Calculations on a freestanding 1.11 nm thick membrane with (001) surface orientation, made of nickel monosilicide (space group Pnma) (16 atomic layers, both faces Si-terminated and cut 0.59 Å above the next Ni layer, with 5.9 N atoms/nm² adsorbed in an ordered layer on the top face, 300 K, current along [100]) with PBEsol on rescaled r2SCAN geometries (remark: not checked against measurements) yield a ballistic electrical conductance per unit transverse length of 6.53 G₀/nm, a ballistic electrical conductance divided by cross-section area of 0.455 ×10¹⁵ S/m², a ballistic G/A as a fraction of the bulk value of 0.696, a conductivity relative to bulk at the same constant relaxation time of 0.396 and a ballistic conductance normalized to the clean-film value in the same crystallographic direction of 1.02.

Calculations on a free-standing 0.71 nm thick (111) film of Au (space group Fm-3m) (3 atomic layers, with 6.8 O atoms/nm² adsorbed in an ordered layer on the top face, 300 K, current along [10-1]) with DFT (r2SCAN) (remark: not checked against measurements; partly reconstructed from the ideal cut; the adsorbed layer is unstable against desorbing as molecules) yield a ballistic electrical conductance per unit width with a rigid -0.2 eV shift of the Fermi level of 4.51 G₀/nm, a ballistic electrical conductance per unit width with a rigid -0.1 eV shift of the Fermi level of 4.68 G₀/nm, a ballistic electrical conductance per unit width with a rigid +0.1 eV shift of the Fermi level of 4.45 G₀/nm and a ballistic electrical conductance per unit width with a rigid +0.2 eV shift of the Fermi level of 4.42 G₀/nm.

Calculations on a freestanding 1.77 nm thick membrane with (111) surface orientation, made of ruthenium monosilicide (space group Pm-3m) (21 atomic layers, both faces Si-terminated, 300 K, current along [1-21]) with RPBE on rescaled r2SCAN geometries (remark: not checked against measurements) yield a ballistic electrical conductance per unit width with a rigid -0.2 eV shift of the Fermi level of 10.9 G₀/nm and a ballistic electrical conductance per unit width with a rigid +0.1 eV shift of the Fermi level of 8.70 G₀/nm.

Calculations on a free-standing 0.72 nm thick (0001) film of TaN (space group P-6m2) (5 atomic layers, both faces Ta-terminated, with 6.7 F atoms/nm² adsorbed in an ordered layer on the top face, 300 K, current along [11-20]) with PBEsol on rescaled r2SCAN geometries (remark: not checked against measurements; functionals differ widely on its moments) yield a ballistic electrical conductance per unit transverse length of 4.58 G₀/nm, a ballistic electrical conductance divided by cross-section area of 0.494 ×10¹⁵ S/m², a ballistic G/A as a fraction of the bulk value of 10.6, a conductivity relative to bulk at the same constant relaxation time of 9.39 and a ballistic conductance normalized to the clean-film value in the same crystallographic direction of 0.556.

With DFT (r2SCAN), we obtain for a freestanding 0.43 nm thick membrane with (100) surface orientation, made of ditungsten nitride (space group I4₁/amd) (2 atomic layers, 300 K, current along [010]) (remark: not checked against measurements) a ballistic electrical conductance per unit width with a rigid -0.2 eV shift of the Fermi level of 6.37 G₀/nm, a ballistic electrical conductance per unit width with a rigid -0.1 eV shift of the Fermi level of 6.26 G₀/nm, a ballistic electrical conductance per unit width with a rigid +0.1 eV shift of the Fermi level of 5.70 G₀/nm and a ballistic electrical conductance per unit width with a rigid +0.2 eV shift of the Fermi level of 3.98 G₀/nm.

Calculations on a free-standing 1.11 nm thick (10-11) film of Ti (space group P63/mmc) (10 atomic layers, both faces Ti-terminated and cut 0.37 Å above the next layer, 300 K, current along [1-210]) with PBEsol on rescaled r2SCAN geometries (remark: not checked against measurements; functionals differ widely on its moments) yield a ballistic electrical conductance per unit width with a rigid -0.2 eV shift of the Fermi level of 8.36 G₀/nm, a ballistic electrical conductance per unit width with a rigid -0.1 eV shift of the Fermi level of 7.20 G₀/nm, a ballistic electrical conductance per unit width with a rigid +0.1 eV shift of the Fermi level of 9.04 G₀/nm and a ballistic electrical conductance per unit width with a rigid +0.2 eV shift of the Fermi level of 8.33 G₀/nm.

With RPBE on rescaled r2SCAN geometries, we obtain for a freestanding 1 nm thick membrane with (11-20) surface orientation, made of Al₃Ni₂ (space group P-3m1) (5 atomic layers, 300 K, current along [1-100]) (remark: not checked against measurements) a ballistic electrical conductance per unit transverse length of 7.35 G₀/nm, a ballistic electrical conductance divided by cross-section area of 0.560 ×10¹⁵ S/m², a ballistic G/A as a fraction of the bulk value of 0.958 and a conductivity relative to bulk at the same constant relaxation time of 0.592.

Calculations on a freestanding 0.8 nm thick membrane with (110) surface orientation, made of titanium disilicide (space group Cmcm) (14 atomic layers, both faces Si-terminated and cut 0.40 Å above the next Si layer, 300 K, current along [1-10]) with DFT (r2SCAN) (remark: not checked against measurements) yield a ballistic electrical conductance per unit transverse length of 4.25 G₀/nm, a ballistic electrical conductance divided by cross-section area of 0.413 ×10¹⁵ S/m², a ballistic G/A as a fraction of the bulk value of 1.74 and a conductivity relative to bulk at the same constant relaxation time of 1.30.